amorphous In-Ga-Zn oxide (In:Ga:Zn = 1:3:2), O atom (bonded to 2 Ga and 1 Zn; 3.44 Å from the defect) at an O vacancy (charge 0; the missing O was bonded to 2 In, 1 Ga and 1 Zn; nearest metals In at 1.8 Å, Zn at 1.9 Å, In at 2.3 Å, Zn at 3.2 Å and Ga at 3.2 Å)
functional: DFT (r2SCAN)
remark: such values missed their lab check; a learned potential made the glass; includes a lasting rearrangement of the glass; the sign means little, as η is near 1
¹⁷O quadrupole coupling constant (C_Q): -2.25 MHz
EFG asymmetry parameter η: 1